Simulation summary

rock-salt CrN (Fm-3m), (110) surface, 4.3 Å film by PBEsol (remark: not the ground state) -> average distance from each atom to its closest neighbor 1.981 Å, slab thickness between the outermost nuclei 2.844 Å, closest atom–atom distance 1.944 Å
ordered Ga0.2Al0.8Sb (100) (Imm2, No. 44), 4.4 Å thin film by PBEsol -> average distance from each atom to its closest neighbor 2.618 Å, slab thickness between the outermost nuclei 2.763 Å, closest atom–atom distance 2.600 Å
Ga6TeSe5 (Cm), sheet, 1 layer by r2SCAN+D3(BJ) -> average distance from each atom to its closest neighbor 2.459 Å, thickness t measured between outermost atomic centres 4.976 Å, cell length a 3.815 Å, cell parameter along the b axis 19.73 Å
PbSnI4 (P2/m), sheet, 3 layers by PBE+D3(BJ) -> average distance from each atom to its closest neighbor 3.198 Å, thickness t measured between outermost atomic centres 17.78 Å, mean interlayer spacing ⟨d⟩ 6.991 Å
L10 NiZn (P4/mmm), (110) surface, 9.6 Å film by PBE -> average distance from each atom to its closest neighbor 2.493 Å, slab thickness between the outermost nuclei 7.879 Å, closest atom–atom distance 2.443 Å
NbTi2N3 (001) (I4/mmm, No. 139), 12.8 Å thin film by PBEsol -> average distance from each atom to its closest neighbor 2.078 Å, slab thickness between the outermost nuclei 10.85 Å, closest atom–atom distance 2.008 Å
Sb, (0001) film, about 11 Å thick, with Sn for the outermost Sb by PBEsol -> average distance from each atom to its closest neighbor 2.912 Å, thickness t measured between outermost atomic centres 8.943 Å, shortest interatomic distance between a substituted site and the remainder of the film 2.897 Å
Ga3As2Sb (010) (Imm2, No. 44), 12.5 Å thin film by PBE -> average distance from each atom to its closest neighbor 2.526 Å, slab thickness between the outermost nuclei 10.97 Å, closest atom–atom distance 2.496 Å
Al2CuPt (001) (P2_1, No. 4), 14.5 Å thin film by PBEsol -> average distance from each atom to its closest neighbor 2.513 Å, slab thickness between the outermost nuclei 12.91 Å, closest atom–atom distance 2.455 Å
Sn2CuPt (10-10) (P-3m1, No. 164), 10.6 Å thin film by LDA -> average distance from each atom to its closest neighbor 2.612 Å, slab thickness between the outermost nuclei 9.218 Å, closest atom–atom distance 2.572 Å
GaBAl2As2Sb2 (010) (Cm, No. 8), 8.0 Å thin film by PBEsol -> average distance from each atom to its closest neighbor 2.311 Å, slab thickness between the outermost nuclei 7.219 Å, closest atom–atom distance 2.029 Å
θ-TaN (P-6m2), (11-20) surface, 7.4 Å film by PBE -> average distance from each atom to its closest neighbor 2.152 Å, slab thickness between the outermost nuclei 5.720 Å, closest atom–atom distance 2.064 Å
ordered Hf0.25Zr0.75 (11-20) (P-6m2, No. 187), 4.8 Å thin film by PBEsol -> average distance from each atom to its closest neighbor 2.975 Å, slab thickness between the outermost nuclei 2.998 Å, closest atom–atom distance 2.917 Å
hcp Ru (P63/mmc), (10-10) surface, 9.3 Å film by LDA -> average distance from each atom to its closest neighbor 2.581 Å, slab thickness between the outermost nuclei 7.485 Å, closest atom–atom distance 2.566 Å
ordered WGe0.5Si1.5 (010) (Amm2, No. 38), 9.1 Å thin film by PBEsol -> average distance from each atom to its closest neighbor 2.531 Å, slab thickness between the outermost nuclei 7.368 Å, closest atom–atom distance 2.491 Å
ordered In0.5Al0.5Sb (110) (I-42d, No. 122), 9.0 Å thin film by PBEsol -> average distance from each atom to its closest neighbor 2.702 Å, slab thickness between the outermost nuclei 7.477 Å, closest atom–atom distance 2.648 Å
β-Sn3N4 (P63/m), (0001) surface, 8.7 Å film by PBE -> average distance from each atom to its closest neighbor 2.030 Å, slab thickness between the outermost nuclei 7.708 Å, closest atom–atom distance 1.971 Å
FeCo (010) (P2_1/m, No. 11), 10.0 Å thin film by PBE -> average distance from each atom to its closest neighbor 2.403 Å, slab thickness between the outermost nuclei 8.013 Å, closest atom–atom distance 2.373 Å
WSSe (Cm), sheet, 1 layer by r2SCAN+D3(BJ) -> average distance from each atom to its closest neighbor 2.452 Å, thickness t measured between outermost atomic centres 3.455 Å, cell length a 3.237 Å, cell parameter along the b axis 28.00 Å
cotunnite (PbCl2), (010) facet, 6.7 Å thin film by PBEsol -> average distance from each atom to its closest neighbor 2.796 Å, slab thickness between the outermost nuclei 7.001 Å, closest atom–atom distance 2.681 Å
Na3AsS4 (P-421c), (001) surface, 10.8 Å film by PBE -> average distance from each atom to its closest neighbor 2.457 Å, slab thickness between the outermost nuclei 9.881 Å, closest atom–atom distance 2.193 Å
TiHfGe2Si2 (110) (F222, No. 22), 6.5 Å thin film by PBE -> average distance from each atom to its closest neighbor 2.527 Å, slab thickness between the outermost nuclei 6.185 Å, closest atom–atom distance 2.443 Å
AgTaO3 (R-3c), (11-20) surface, 11.0 Å film by PBEsol -> average distance from each atom to its closest neighbor 1.987 Å, slab thickness between the outermost nuclei 10.34 Å, closest atom–atom distance 1.835 Å
Fe (110) (Fm-3m, No. 225), 10.8 Å thin film by PBEsol (remark: doubtful) -> average distance from each atom to its closest neighbor 2.329 Å, slab thickness between the outermost nuclei 9.369 Å, closest atom–atom distance 2.281 Å
B2 AlRu (110), 6.3 Å thin film by LDA -> average distance from each atom to its closest neighbor 2.539 Å, slab thickness between the outermost nuclei 4.161 Å, closest atom–atom distance 2.526 Å
hexagonal close-packed Ir (10-10), 14.3 Å thin film by PBE -> average distance from each atom to its closest neighbor 2.692 Å, slab thickness between the outermost nuclei 12.40 Å, closest atom–atom distance 2.649 Å
Hg3S2Te (11-20) (P3m1, No. 156), 6.4 Å thin film by LDA -> average distance from each atom to its closest neighbor 2.520 Å, slab thickness between the outermost nuclei 5.062 Å, closest atom–atom distance 2.442 Å
PtAs2 (P-3m1), (10-11) surface, 15.7 Å film by PBE -> average distance from each atom to its closest neighbor 2.503 Å, slab thickness between the outermost nuclei 13.37 Å, closest atom–atom distance 2.482 Å
CuAuSb (010) (Pmm2, No. 25), 10.5 Å thin film by PBEsol -> average distance from each atom to its closest neighbor 2.639 Å, slab thickness between the outermost nuclei 8.740 Å, closest atom–atom distance 2.523 Å
NiAs-type CuSn (10-10) (P6_3/mmc, No. 194), 7.1 Å thin film by PBEsol -> average distance from each atom to its closest neighbor 2.538 Å, slab thickness between the outermost nuclei 5.367 Å, closest atom–atom distance 2.477 Å
NiPtV (001) (C2/c, No. 15), 6.4 Å thin film by PBEsol -> average distance from each atom to its closest neighbor 2.504 Å, slab thickness between the outermost nuclei 4.306 Å, closest atom–atom distance 2.478 Å
ordered RuP0.5As0.5 (010) (Pmc2_1, No. 26), 6.5 Å thin film by PBE -> average distance from each atom to its closest neighbor 2.259 Å, slab thickness between the outermost nuclei 5.220 Å, closest atom–atom distance 2.182 Å